{"compound": "ordered Sc0.6In0.2Ga0.2N", "space_group": "I4mm", "system": "+1% [001] uniaxial strain", "method": "SevenNet-0 (machine-learned potential)", "volume [Å³ per atom]": 12}